{"compound": "the reaction 2 NiCp2(g) + 3 Al(CH3)3(g) → Ni2Al3(s) + 69/14 CpH(g) + 61/14 CH4(g)", "method": "r2SCAN+rVV10//rev-vdW-DF2", "remark": "this method missed its lab check, putting depositions too far uphill", "ΔE_elec of reaction [eV]": -4.48, "reaction free energy at 200 °C with each gas at 1 bar [eV]": -6.08, "reaction free energy at 300 °C with each gas at 1 bar [eV]": -6.41, "reaction free energy at 400 °C with each gas at 1 bar [eV]": -6.72}